A C atom (in C4F6; bonded to F and 2 C; one of 2 alike) of reacted hexafluorobutadiene (rearranged) on bare anatase-phase TiO$_{2}$ (101) substrate (adsorbed at an areal density of 0.86/nm²) was studied in PBEsol ΔSCF on r2SCAN+rVV10 geometries (remark: not checked against measurements; other products may be lower), where its core-level C 1s binding-energy shift relative to C bonded to 2 C and F in gaseous C$_{4}$F$_{6}$ equals -0.05 eV.
Within r2SCAN ΔSCF on r2SCAN+rVV10 geometries, a C atom (in C2H6GaO3; bonded to 3 H and Ga) of the adsorbed product of the step O-GaMe2* + O3 → O-GaMe(OOOMe)* (earlier: GaMe3 binds at O-H and loses Me as CH4) on α-cristobalite SiO$_{2}$(101) surface with 4.9 single silanol groups per nm² (adsorbed at an areal density of 0.61/nm²) (remark: not checked against measurements; the product may have lower forms) is found to have a ΔE$_{B}$(C 1s) relative to gas-phase TMGa (C bound to 3 H and Ga) of 0.24 eV, a C 1s initial-state shift with respect to C bound to 3 H and Ga in the gas-phase GaMe3 molecule of 0.81 eV and a screening contribution to the C 1s CLS relative to gas-phase trimethylgallium (C bonded to 3 H and Ga) of -0.57 eV.
Within HSE06 ΔSCF on r2SCAN+rVV10 geometries, a C atom (in C12H30HfN3; bonded to 2 H, N and C; one of 5 alike) of the adsorbed product of the step O-H* + Hf(NEt2)4 → O-Hf(NEt2)3* + HNEt2 on hydroxylated monoclinic HfO$_{2}$($\bar{1}$11) surface (2.3 terminal OH/nm², 2.3 bridging OH/nm²) (adsorbed at an areal density of 0.76/nm²) (remark: not checked against measurements; the product may have lower forms) is found to have a core-level C 1s binding-energy shift (relative to C bonded to 2 H, N and C in gaseous Hf(NEt2)4, a mean over 8 such atoms) of -0.12 eV.
Within PBEsol ΔSCF on r2SCAN+rVV10 geometries, a C atom (in C2H8AlN2; bonded to 3 H and C) of the adsorbed product of the step N-AlEt2* + N2H4 → N-AlEt(NHNH2)* + C2H6 (earlier: AlEt3 monomer binds at N-H and loses Et as C2H6) on AlN(10$\bar{1}$0) surface with every topmost Al capped by one NH$_{2}$ and every topmost N by one H (adsorbed at an areal density of 1.08/nm²) (remark: not checked against measurements; the product may have lower forms) is found to have a ΔBE(C 1s) vs. C bonded to 3 H and C in AlEt3(g) of -1.48 eV.